DFT results

Compound & Symmetry & Method & Result \\
\hline
Li$_2$AgAuS$_2$ & No. 12 & r²SCAN+D3(BJ)-ATM & maximum phonon frequency at Γ (simulation cell) 425.1 cm-1 \\
BaSrZnO$_2$Br$_2$ & No. 8 & DFT (r2SCAN) & maximum phonon frequency at Γ (simulation cell) 690.4 cm-1; mixing energy relative to Ba$_2$ZnO$_2$Br$_2$ and Sr$_2$ZnO$_2$Br$_2$ in the C2/m structure 6.601 meV/atom \\
CoPt$_2$Ni & No. 12 & MACE-MPA-0 (machine-learned potential) & maximum phonon frequency at Γ (simulation cell) 228.4 cm-1 \\
Rb$_2$Cs$_2$Zn$_4$AsP$_3$ & No. 8 & hybrid DFT (HSE06) & maximum phonon frequency at Γ (simulation cell) 327.9 cm-1; mixing energy relative to RbCsZn$_2$P$_2$ and RbCsZn$_2$As$_2$ in the P$\bar{3}$m1 structure 2.705 meV/atom \\
CSbO$_3$ & No. 166 & rVV10 & maximum phonon frequency at Γ (simulation cell) 1415 cm-1 \\
Sn$_4$S$_3$Se & No. 47 & DFT (r2SCAN) & maximum phonon frequency at Γ (simulation cell) 209.6 cm-1 \\
SrCu$_2$Te$_2$ & No. 69 & DFT (PBEsol) & maximum phonon frequency at Γ (simulation cell) 158.4 cm-1 \\
K$_2$OsO$_2$Br$_2$Cl$_2$ & No. 69 & DFT (r2SCAN) & maximum phonon frequency at Γ (simulation cell) 956.9 cm-1 \\
LaScO4 & Cm & DFT (PBEsol) & maximum phonon frequency at Γ (simulation cell) 806.6 cm-1 \\
LaCeTiAlO$_6$ & No. 146 & MACE-MPA-0 (machine-learned potential) & maximum phonon frequency at Γ (simulation cell) 700.0 cm-1 \\
Ba4Ra2As3I3 & P-1 & DFT (r2SCAN) & maximum phonon frequency at Γ (simulation cell) 135.1 cm-1; mixing energy relative to Ra$_2$AsI and Ba$_2$AsI in the R$\bar{3}$m structure 2.753 meV/atom \\
Pt$_3$Co & No. 221 & PET-OMat-S (machine-learned potential) & maximum phonon frequency at Γ (simulation cell) 212.3 cm-1 \\